Calculated properties

crystal  system  theory  remark  result
Si(100)-(2×1):H with one H on each dimer atom  etch step (*Ge)2(*GeH)SiH + H(g) → (*Ge)2SiH2 + *GeH• (H• breaking the Si-Ge dimer bond, from the Si side; Ge in place of three of the site's Si neighbours), 1.18 nm² surface cell  rev-vdW-DF2//r2SCAN+rVV10  not checked against measurements  reaction energy from the separated reactants to the product -1.52 eV
clean (100)-oriented TiN surface  reaction ZrCl4 → ZrCl3* + Cl*, 1.16 nm² supercell  RPBE//r2SCAN+rVV10  not checked against measurements  energy of the adsorbed products relative to the separated reactants -0.32 eV
amorphous SiO2 with 4.1 OH/nm²  reaction O-[C3H9Si]* + Ir(acac)3 → O-Ir(acac)2* + [C3H9Si]acac (Ir(acac)3 = tris(acetylacetonato)iridium) at a full inhibitor layer of (dimethylamino)trimethylsilane (bound by SiMe3(NMe2) + H* → SiC3H9* + C2H7N; 2.8 per nm²), less one molecule per cell,, 1.45 nm² supercell  r2SCAN+rVV10  not checked against measurements; one patch of a glass that a learned potential made; the slab has a lower form  energy of the adsorbed products relative to the separated reactants 1.64 eV; reaction energy to the fully separated products, referenced to the separated reactants 2.37 eV
BH2OC(CH3)(CHC(CH3)(O))* → BHOC(CH3)(CHC(CH3)(O))* + H* on Ru(10-15)  -  r2SCAN+rVV10//rev-vdW-DF2  not checked against measurements  reaction energy E_rxn, non-interacting separate adsorbates -0.36 eV
clean (110) facet of Mo  reaction Mo(CO)6 → Mo(CO)6* (between the inhibitors) at a full inhibitor layer of C6H6 (bound by C6H6 → C6H5* + ½ H2; 2.6 per nm²), 1.54 nm² supercell  r2SCAN+rVV10  not checked against measurements; the inhibitors move aside, over an unknown barrier  energy of the adsorbed products relative to the separated reactants -2.63 eV
BH3* + Cl* → BH2* + HCl* on Rh(111) predosed to 6.0 Cl per nm²  surface cell area 1.01 nm²  RPBE//rev-vdW-DF2  not checked against measurements  reaction energy E_rxn, non-interacting separate adsorbates 0.25 eV